When AlC<sub>2</sub>CdTi<sub>4</sub> (P-6m2, no. 187) ((10-10)-plane biaxial strain: +1.6%) is calculated with SCAN, the electronic density of states near the Fermi level (within about 0.2 eV) is 0.459 states/eV per atom. When a sheet of WTe2 is calculated with SCAN, the average in-plane Young's modulus Y<sub>2D</sub> is 94.70 N/m.